{"compound": "gas-phase reaction HfCpCl3 + SiH3OH → Hf(OSiH3)CpCl2 + HCl", "system": "second reactant: a molecular model of a lone silanol, in its smallest model; surface modeled: silica", "method": "ωB97X-D3(BJ)", "entropy of reaction at 298 K and 1 bar [J/(mol K)]": -26.2}
{"compound": "gas-phase addition MoO2(acac)2 + Si2H6 → MoO(SiH3O)(SiH3)(acac)2", "system": "acac: acetylacetonate", "method": "ωB97X-D3(BJ)", "remark": "a species has a lower, rearranged form", "entropy of reaction at 298 K and 1 bar [J/(mol K)]": -180.1, "ΔZPE_rxn [kJ/mol]": 11.7}
{"compound": "gas-phase protolysis MoH2Cp2 + CH3CH(CH3)OH → MoH(CH3CH(CH3)O)Cp2 + H2", "method": "ωB97X-D3(BJ)", "entropy of reaction at 298 K and 1 bar [J/(mol K)]": -63.1, "ΔZPE_rxn [kJ/mol]": -18.6}
{"compound": "gas-phase abstraction from RhH(CO)4 by NH2 to form Rh(CO)4 and NH3", "method": "ωB97X-D3(BJ)", "entropy of reaction at 298 K and 1 bar [J/(mol K)]": 3.6, "ΔZPE_rxn [kJ/mol]": 15.9}
{"compound": "gas-phase ligand exchange ScCp2Cl + GeH4 → ScHCp2 + GeH3Cl", "method": "ωB97X-D3(BJ)", "entropy of reaction at 298 K and 1 bar [J/(mol K)]": 12.3, "ΔZPE_rxn [kJ/mol]": -3.6}
{"compound": "the gas-phase reaction VI4 + NH3 → VI3(NH2) + HI", "method": "PBE0-D3(BJ)", "remark": "not checked against measurements", "reaction entropy at 298 K and 1 bar [J/(mol K)]": 20}
{"compound": "gas-phase oxidative addition Ru(Me-amd)2(CO) + CH3OH → RuH(Me-amd)2(CH3O)(CO)", "system": "Me-amd: N,N'-dimethylacetamidinate", "method": "ωB97X-D3(BJ)", "remark": "the path may end in a higher isomer of the product", "entropy of reaction at 298 K and 1 bar [J/(mol K)]": -198.3, "ΔZPE_rxn [kJ/mol]": 3.9}
{"compound": "protolytic cleavage of a ligand from Ti(CH3)Cl3 by HN(CH3)2 yielding Ti(N(CH3)2)Cl3 and CH4 in the gas phase", "method": "ωB97X-D3(BJ)", "entropy of reaction at 298 K and 1 bar [J/(mol K)]": -25.4, "ΔZPE_rxn [kJ/mol]": -1.4}
{"compound": "oxidative addition reaction CoH(PF3)3 + H2 → CoH3(PF3)3 in the gas phase", "method": "ωB97X-D3(BJ)", "entropy of reaction at 298 K and 1 bar [J/(mol K)]": -138.3, "ΔZPE_rxn [kJ/mol]": 17.0}
{"compound": "the gas-phase insertion WOCl4 + GeH2 → WO(GeH2Cl)Cl3", "method": "ωB97X-D3(BJ)", "entropy of reaction at 298 K and 1 bar [J/(mol K)]": -144.0, "ΔZPE_rxn [kJ/mol]": 14.8}
{"compound": "the gas-phase protolysis NbH3Cp2 + HI → NbH3CpI + CpH", "method": "ωB97X-D3(BJ)", "entropy of reaction at 298 K and 1 bar [J/(mol K)]": 55.4, "ΔZPE_rxn [kJ/mol]": 5.8}
{"compound": "the gas-phase oxidative addition Ru(acac)2(CO) + N2H4 → Ru(acac)2(NH2)2(CO)", "system": "acac: acetylacetonate", "method": "ωB97X-D3(BJ)", "remark": "a species has a lower, rearranged form", "entropy of reaction at 298 K and 1 bar [J/(mol K)]": -160.6, "ΔZPE_rxn [kJ/mol]": -2.4}
{"compound": "ligand-exchange pathway from SiHCl3 + SnCl4 to SiCl4 + SnHCl3 in the gas phase", "method": "ωB97X-D3(BJ)", "entropy of reaction at 298 K and 1 bar [J/(mol K)]": -2.6, "ΔZPE_rxn [kJ/mol]": -2.9}
{"compound": "protolytic cleavage of a ligand from Al(CH3)2Cl by (CH3)3CNH2 yielding Al((CH3)3CNH)(CH3)Cl and CH4 in the gas phase", "method": "ωB97X-D3(BJ)", "entropy of reaction at 298 K and 1 bar [J/(mol K)]": -44.9, "ΔZPE_rxn [kJ/mol]": -0.2}
{"compound": "gas-phase Si(CH3)3(N(CH3)2) + HBr ⟶ SiBr(CH3)3 + HN(CH3)2", "method": "ωB97X-D3(BJ)", "entropy of reaction at 298 K and 1 bar [J/(mol K)]": 14.6, "ΔZPE_rxn [kJ/mol]": 13.8}
{"compound": "gas-phase protolysis NiCp(NO) + HCOOH → Ni(HCOO)(NO) + CpH", "method": "ωB97X-D3(BJ)", "remark": "spin-contaminated", "entropy of reaction at 298 K and 1 bar [J/(mol K)]": 21.4, "ΔZPE_rxn [kJ/mol]": -5.4}